Simulation summary

Q: What does r2SCAN+rVV10 give for the sodium uranium neptunium sulfide NaUNpS₄ in #74?
A: The enthalpy of formation is -1.8 eV/atom.

Q: What does HSE give for LiPu(HF2)2F2 in P21/c?
A: The theoretical minimum vertical gap between the valence and conduction bands is 3.85 eV.

Task: estimate the HSE result for the magnesium chromium bromide Mg₃CrBr₈ in #12.
Answer: theoretical band-gap energy 2.6 eV

Measurements on Ag2S (β) find an electron mass of 0.23 m_e.
Task: estimate the r²SCAN result for Ag₂S (silver sulphide) in #40.
Answer: CBM effective mass 0.46 mₑ

Q: What does r2SCAN+rVV10 give for C18H16B2F8N4 in P-1?
A: The density of states effective mass for electrons is 8.7 mₑ, the CB effective density of states at room temperature is 6.5e+20 cm⁻³, the energy offset of the second conduction band from the first is 0.16 eV, the hole effective mass is 1.7 mₑ, the mdh* is 2.2 mₑ and the Nv at room temperature is 8.4e+19 cm⁻³.

Q: What does r²SCAN give for intermetallic YCuGa₂Al in #119?
A: The N(EF) is 0.19 per eV per atom.

Q: What does r²SCAN give for the zirconium ruthenium silicide ZrRuSi in #62?
A: The volume-normalized absorption cross section of a small nanosphere in water (400–700 nm) is 11 μm²/μm³ and the volume-normalized absorption cross section of a small nanosphere in water (700–1350 nm) is 4.4 μm²/μm³.

Q: What does r2SCAN+rVV10 give for C₁₁H₁₀N₂O₃ in #11?
A: The Bader volume averaged over C sites is 8.8 Å³, the Bader volume averaged over H sites is 5.8 Å³, the Bader volume averaged over O sites is 18.9 Å³ and the Bader volume averaged over N sites is 10.9 Å³.

Q: What does r2SCAN+rVV10 give for GeSb2Te4 in R3m?
A: The B0 is 33 GPa.

Task: estimate the r²SCAN result for intermetallic Sr₂Ca₇ in #189.
Answer: enthalpy of formation 0.0 eV/atom

Task: estimate the r²SCAN result for Y2CuGe6 in Amm2.
Answer: worst-axis ρ0λ 36.6 ×10⁻¹⁶ Ω m²

Task: estimate the r²SCAN result for Hf3Co2Zn in P4/mmm.
Answer: mean net atomic charge of Hf from Bader analysis 1.28 e, mean net atomic charge of Co from Bader analysis -1.37 e and mean net atomic charge of Zn from Bader analysis -1.09 e

Task: estimate the r²SCAN result for KCu(CO₃)₂ in #148.
Answer: convex hull distance ΔE_hull 13 meV/atom, cohesive energy 5.07 eV/atom and theoretical density 3.09 g/cm^3

Q: What does r²SCAN give for the copper manganese gallium sulfide CuMnGaS₄ in #91?
A: The theoretical band-gap energy is 0.4 eV.

Task: estimate the r2SCAN+rVV10 result for EuSnBr4 in R-3m.
Answer: enthalpy of formation -1.5 eV/atom

Q: What does r²SCAN give for Sc3PdAu2In3 in P-62m?
A: The mean net atomic charge of Sc from Bader analysis is 1.60 e, the mean net atomic charge of Pd from Bader analysis is -1.20 e, the mean net atomic charge of Au from Bader analysis is -1.74 e and the mean net atomic charge of In from Bader analysis is -0.04 e.